Simulation summary

| formula | case | functional | remark | C 1s core-level shift relative to C bonded to 3 H and C in gas-phase EtOH [eV] |
|---|---|---|---|---|
| clean β-Ga$_2$O$_3$(010) surface | C atom (bonded to 3 H and C) of intact adsorbed EtOH, coverage 0.73 per nm² | HSE06 ΔSCF on r2SCAN+rVV10 geometries | not checked against measurements; the surface is metastable, as it has a lower form | 0.15 |